Task: estimate the r2SCAN+rVV10 result for HfGeN2 [R3m].
Answer: net magnetization 0.00 Bohr magnetons per atom